| crystal | space group | theory | result |
|---|---|---|---|
| Y3Pt4Si2 | C2/m | DFT (r2SCAN) | ρλ figure of merit along the worst transport axis 27.6 ×10⁻¹⁶ Ω m² |
| ordered Ba₁.₅Ca₁.₅Ag₂ | Amm2 | DFT (r2SCAN) | ρλ figure of merit along the worst transport axis 34.5 ×10⁻¹⁶ Ω m² |
| Ca₄PdAl₃ | Pmm2 | DFT (r2SCAN) | ρλ figure of merit along the worst transport axis 51.3 ×10⁻¹⁶ Ω m² |
| SrAgZn | Pnma | DFT (r2SCAN) | ρλ figure of merit along the worst transport axis 23.8 ×10⁻¹⁶ Ω m² |
| Ca2YNi4Ga2 | C2/m | DFT (r2SCAN) | ρλ figure of merit along the worst transport axis 21.7 ×10⁻¹⁶ Ω m² |
| Ir2ZrAl | P4/mmm | DFT (r2SCAN) | ρλ figure of merit along the worst transport axis 11.7 ×10⁻¹⁶ Ω m² |
| Sc₂Fe₅ZnB₂ | P4/mbm | DFT (r2SCAN) | ρλ figure of merit along the worst transport axis 28.8 ×10⁻¹⁶ Ω m²; current spin polarisation P 43 % |
| TaNi₂Se₆ | C2/m | r2SCAN+rVV10 | ρλ figure of merit along the worst transport axis 77.1 ×10⁻¹⁶ Ω m²; current spin polarisation P 38 % |
| Nb2MoRh | P4/mmm | DFT (r2SCAN) | ρλ figure of merit along the worst transport axis 9.83 ×10⁻¹⁶ Ω m² |
| Sc3Ni2In3 | P-62m | DFT (r2SCAN) | ρλ figure of merit along the worst transport axis 28.3 ×10⁻¹⁶ Ω m² |
| RhCuZn₃ | Cmcm | DFT (r2SCAN) | ρλ figure of merit along the worst transport axis 14.7 ×10⁻¹⁶ Ω m² |
| La3Pd4Sn4 | Immm | DFT (r2SCAN) | ρλ figure of merit along the worst transport axis 28.1 ×10⁻¹⁶ Ω m² |